We ran r2SCAN+U on LiMnPuO₆ (space group P3̄1c) and found that its nearest-neighbour Mn–O distance is 1.90 angstrom, its nearest-neighbour Pu–O distance is 2.00 angstrom and its nearest-neighbour Li–O distance is 2.22 angstrom.

When Ca₃Ni₆Sb₄As₂ (space group Immm) is calculated with r2SCAN, the mean Bader atomic volume of calcium is 14.1 Å³, the mean Bader atomic volume of nickel is 14.9 Å³, the mean Bader atomic volume of antimony is 27.4 Å³ and the mean Bader atomic volume of arsenic is 20.8 Å³.

When Ca₂Te₃O₈ (space group C2/c) is calculated with r2SCAN, the occupation n_5s per Te atom is 1.3, the tellurium 5s band centre (filled states only, valence band top at zero) is -7.84 eV, the occupation n_5p per Te atom is 1.9, the tellurium 5p band centre (filled states only, valence band top at zero) is -3.73 eV, the occupation n_2p per O atom is 5.1 and the oxygen 2p band centre (filled states only, valence band top at zero) is -2.12 eV.

We ran r2SCAN+rVV10 shifted to the HSE06 gap on CuP₄S₃I (space group Cmce) and found that its n∞ is 2.53, its optical permittivity ε_opt is 6.39, its 589 nm refractive index is 2.72, its static electronic birefringence is 0.175, its optical anisotropy Δn (589 nm) is 0.220 and its threshold energy for direct absorption of 1 per micrometer is 2.81 eV.

When Rb₄Ag₂BiAs (space group Amm2) is calculated with r2SCAN+rVV10, the electric field gradient Vzz at Ag is -20.2 ×10²¹ V/m², the asymmetry parameter of the electric field gradient at Ag is 0.09, the electric field gradient Vzz at Bi is -23.5 ×10²¹ V/m², the asymmetry parameter of the electric field gradient at Bi is 0.57, the magnitude of CQ(Bi) is 240 MHz and the highest NQR transition frequency for Bi is 38.9 MHz.

When HfZrAuN (space group Cmcm) is calculated with r2SCAN, the D(EF) with spin-orbit interaction is 0.29 per eV per atom.

We ran r2SCAN+U on Ag₃CrCl₂F₆ (space group C2/m) and found that its occupation n_2p per F atom is 5.6 and its occupied F 2p band center relative to the Fermi level is -3.84 eV.

We ran r2SCAN+rVV10 shifted to the HSE06 gap on La₄Se₇S (space group P1) and found that its refractive index at 589 nm nearly normal to the ab plane is 3.08, its refractive index at 589 nm in a direction 6° from the b axis is 4.25 and its principal refractive index at 589 nm (axis close to the bc-plane normal) is 4.67.

When RbCeIn₂Cl₆ (space group R3) is calculated with r2SCAN+U, the enthalpy of formation is -1.9 eV atom⁻¹.

We ran r2SCAN on Mn₇InN₂ (space group P4/mmm) and found that its enthalpy of formation is -0.3 eV atom⁻¹.

We ran r2SCAN+rVV10 on RbSb₂Br₇ (space group P1̄) and found that its calculated lowest direct bandgap is 3.06 eV and its calculated band gap with SOC is 2.90 eV.

We ran r2SCAN on NbNi3P2 (space group Pm) and found that its average QTAIM charge of Nb is 1.33 e, its average QTAIM charge of Ni is 0.10 e and its average QTAIM charge of P is -0.81 e.